formula  symmetry  case  functional  remark  result
NbZr5N6  C2/m  -  DFT-PBE  -  cell volume per atom 12 A^3/atom
ZrOS  P-4m2  at 5 GPa  GW (G0W0@PBE)  -  calculated bandgap 2.0 eV
InScO3  P63/mmc  -  DFT-PBE  without LO-TO splitting  ω_max(Γ) 615 cm⁻¹
rhombohedral Li7TiO6  No. 146  -  SevenNet-0 (machine-learned potential)  -  stiffness matrix element C44 47.61 GPa; polycrystalline Poisson's ratio ν (Hill average) 0.289; polycrystalline longitudinal elastic wave velocity vl 7.174 km/s; speed of sound (shear waves, polycrystal) 3.908 km/s; Debye temperature from elastic wave velocities 616.4 K
TaSi2C3  P3m1  -  DFT-PBEsol  doubtful: it includes the strain energy of another functional's geometry  E_form -0.1 eV per atom
orthorhombic GeAl  No. 65  -  DFT-PBEsol  -  cell volume per atom 17 A^3/atom
Zr4O7Te  Pmm2  -1.2% uniaxial strain along [010]  DFT-PBEsol  -  a-axis length 3.515 Å; b lattice parameter 3.723 Å; lattice parameter c 12.80 Å; density 5.991 g/cm^3; avg. NN distance rNN 2.103 Å; minimum distance from O to its nearest neighbors 1.981 Å
rhombohedral LiY3Pd2Hg2  No. 166  -  DFT-PBE  -  mean density of states in a window of roughly ±0.2 eV centred on EF 0.765 states/eV per atom
orthorhombic ordered Al0.5In0.5  No. 74  -  DFT-PBE  -  cell volume per atom 22 A^3/atom
hexagonal TaW4CN4  No. 187  -  DFT-r2SCAN  -  mean density of states in a window of roughly ±0.2 eV centred on EF 0.367 states/eV per atom
Ge2AlTaO6  P4/mmm  -  DFT-PBE  -  softest optical mode frequency at q = 0 (negative if unstable) -250.2 cm⁻¹
Cd2AsBr  -  ultrathin sheet, +0.8% in-plane uniaxial strain perpendicular to the shortest lattice vector  DFT-PBE  doubtful: the k-mesh, or the interpolation on it, may be too coarse  minimum distance from Br to its nearest neighbors 2.886 Å; in-plane lateral strain -0.685 %
Co3Pt2Cu3  P4mm  -3% biaxial strain in the (001) plane, other dimensions held  DFT-r2SCAN  -  calculated bandgap 0.0 eV
cubic ordered HgSe0.75S0.25  No. 215  -  rev-vdW-DF2  -  cell volume per atom 30 A^3/atom
trigonal BeCdNI  No. 156  under 5 GPa pressure  DFT-HSE06  -  calculated lowest direct band-gap energy E_dir 1.855 eV
rhombohedral Ti2NO  No. 166  -  DFT-r2SCAN  -  mean density of states in a window of roughly ±0.2 eV centred on EF 0.385 states/eV per atom; mean Fermi speed 5.557 10⁵ m/s